1. Sb2Si2O7 (Fdd2): r²SCAN V/N 17.6 Å^3/atom
2. LiWN2 (P63/mmc): GGA-PBEsol calculated Eg 0.00 eV